Simulation summary

Within PBEsol, LaIrSiO (space group P4/nmm) is found to have an elastic tensor component C33 of 349.6 GPa, an elastic tensor component C44 of 57.75 GPa, a polycrystalline Poisson's ratio ν (Hill average) of 0.303, a longitudinal sound velocity vl (polycrystalline) of 5.301 km/s, a polycrystalline transverse sound velocity of 2.820 km/s and a Debye temperature (elastic) of 370.5 K.
ZnHg2Cd2Se5 (space group Cm) was studied in Stillinger-Weber (force field), where its atomic volume equals 27 Å3/atom.
Within PBEsol, BaKAs (space group F-43m) is found to have an atomic volume of 38 Å3/atom.
Within r2SCAN, ZrSn3S8 (space group R-3m) is found to have a min. optical phonon freq. at Γ (imag. as negative) of 25.91 cm⁻¹.
RhIr2Al3 (space group P4/mmm) was studied in vdW-DF-C09, where its atomic volume equals 13 Å3/atom.
InGeCrF6 (space group P3) (uniaxial strain ∥ [11-20]: -1.5%) was studied in r2SCAN+rVV10 (remark: doubtful), where its atomic volume equals 16 Å3/atom.
Within PBEsol0+SOC, HgZn4Te5 (space group R3m) is found to have a theoretical Eg of 1.7 eV.
GaSbO4 (gallium antimonate) (space group F-43m) was studied in HSE06, where its electron effective mass equals 0.33 m_0.